First-principles data

| crystal | symmetry | case | functional | result |
|---|---|---|---|---|
| tetragonal C1 Sn1 Ti3(100) surface | No. 127 | 5.9 Å thin film | LDA | DOS within ~0.2 eV of E$_F$ 1.363 states/eV per atom |
| monoclinic Co1 Si2 Ta2(100) surface | No. 12 | 12.6 Å thin film | HSE06 | DOS within ~0.2 eV of E$_F$ 0.354 states/eV per atom |
| Fe3Pt2 | - | (001) film, about 9 Å thick ({100} on the underlying cubic axes), with Co for the outermost Fe | r2SCAN | DOS within ~0.2 eV of E$_F$ 1.057 states/eV per atom; spin polarization P close to the Fermi level -69.90 %; largest atomic spin magnetic moment 3.188 μ_B |
| Zr2GaN | R3m | (11-20) surface, 9.7 Å film | r2SCAN | DOS within ~0.2 eV of E$_F$ 0.579 states/eV per atom |